DFT results

[HSE06-D3(BJ)//r2SCAN+rVV10] Si(110):H with one Si–H bond per top-layer atom, reaction PH3 → PH2* + H* (opening one of the surface's Si-Si bonds), 1.25 nm² of surface per supercell (remark: not checked against measurements): reaction energy (from the separated reactants to the adsorbed products) = 0.20 eV
[HSE06] tetragonal rutile stannic oxide, Y atom occupying a Sn lattice site, most stable configuration of each charge state (remark: not checked against measurements): relaxation volume (charge +1, Fermi level at the valence band top) = 11.3 Å³, relaxation volume (charge +1, Fermi level at the conduction band bottom) = 20.2 Å³
[RPBE + a Boltzmann size-effect model] CuAu-type LiBi, single-crystalline, specularity parameter p = 0, average over crystal orientations (remark: not checked against measurements; its bulk resistivity comes from a calculation that missed its lab check): thin-film resistivity at 295 K (5 nm thick) = 26.3 μΩ cm, thin-film resistivity at 295 K (10 nm thick) = 20.0 μΩ cm, thin-film resistivity at 295 K (20 nm thick) = 16.9 μΩ cm, thin-film resistivity at 295 K (50 nm thick) = 15.2 μΩ cm
[r2SCAN+rVV10] h-BN-like ZnO with 66.7% Mg substitution on the cation sublattice, layers constrained to be planar, stress-free, Mg32Zn16O48 SQS supercell, one configuration (remark: not checked against measurements): energy relative to the wurtzite phase = -32.5 meV per formula unit